Calculated properties

r2SCAN gives a neutral Sc vacancy (next to 3 Ga and 4 Pd) in Sc4PdGa3 (Pmm2) (32-atom cell) an average outward relaxation of the first-neighbor shell around the defect of 0.025 Å and a largest host-atom relaxation distance of 0.103 Å.
LDA gives BaCuSi (P-6m2) a D(E) averaged from about 0.2 eV below to about 0.2 eV above EF of 0.749 states/eV per atom and a mean carrier speed at the Fermi energy of 3.854 10⁵ m/s.
HSE12s+SOC gives the (110) AuRuTi2 surface (P4/mmm) (6.4 Å slab) a D(E) averaged from about 0.2 eV below to about 0.2 eV above EF of 0.641 states/eV per atom.
MS1 gives a neutral Mo-site vacancy (V(Mo)) (6-fold site) in CMoNZr (P3) (36-atom cell, μi = μi(pure element)) (remark: doubtful: it includes the strain energy of another functional's geometry) an E_form of 2.25 eV.
r2SCAN+SOC predicts that the (001) Pd4Ti4Zn surface (I4/mmm) (7.6 Å slab) has an electron work function of 4.08 eV.
HSE06 predicts that the (001) BaBr2H4O2 surface (C2/c) (7.6 Å slab) has a surface energy γ of 0.14 J/m².
HISS predicts that the (10-10) surface of MgCu2 (P63/mmc) (12.8 Å film) has a D(E) averaged from about 0.2 eV below to about 0.2 eV above EF of 0.273 states/eV per atom.
PET-MAD-S 1.6 (machine-learned potential) predicts that Hf5TiSi4 (P4/m) has a formation enthalpy of -0.85 eV per atom.
sX-LDA gives a neutral Se-site vacancy (V(Se)) in a sheet of BiSeBr (bismuth selenobromide) (periodic cell with 36 atoms) a calculated maximum bandgap in the neighbourhood of the Fermi energy of 1.149 eV and a calculated energy gap between occupied and unoccupied states of 1.149 eV.
LDA predicts that the (001) CrW2 surface (Cmcm) (4.3 Å slab) (remark: doubtful: it includes the strain energy of another functional's geometry) has a surface energy γ of 3.37 J/m².
r2SCAN gives a neutral Se self-interstitial (Se(i)) in magnesium scandium selenide spinel (periodic cell with 28 atoms) a largest host-atom relaxation distance of 1.244 Å.
PBEsol gives CaGe2Pt4 (P4_2/mnm) a D(E) averaged from about 0.4 eV below to about 0.4 eV above EF of 0.413 states/eV per atom.